Q: What does TASK give for an O vacancy near the interface of HfO2/SiO2 on Si(110) (0.6 Å into the amorphous SiO2 from interface 2, the first interface of SiO2 with HfO2, at a site bonded to 2 Hf + 1 Si) (remark: one site in one model; a metastable level in HSE06; not converged with the cell's size; the same calculation in HSE06 missed its lab check)?
A: The +1/0 CTL with respect to the VBM of Si is 0.19 eV.

Q: What does DFT (r2SCAN) give for a Si dangling bond (backed by three Si, a centre of the Pb family) near the interface of SiO2 on Si(110) (model 2) (1.2 Å into the Si from interface 1) (remark: one site in one model; one charge is only metastable; the same calculation in HSE06 failed its lab check)?
A: The +1/0 CTL with respect to the VBM of Si is -0.10 eV.